At the r²SCAN+D4 level, RbLi2BiCl6 (space group R-3, rhombohedral) shows a harmonic mean of the directional hole effective masses of 3.725 m0.
At the HISS+SOC level, Li3Ag2AuF6 (space group C2/m, monoclinic) (remark: doubtful) shows a harmonic mean of the directional hole effective masses of 5.947 m0.
At the AM05 level, BaMgO2 (space group P4/nmm) (remark: doubtful) shows a harmonic mean of the directional hole effective masses of 1.497 m0.
According to r2SCAN meta-GGA, InPO4 (space group I-4, tetragonal) (remark: doubtful) has a harmonic mean of the directional hole effective masses of 4.447 m0.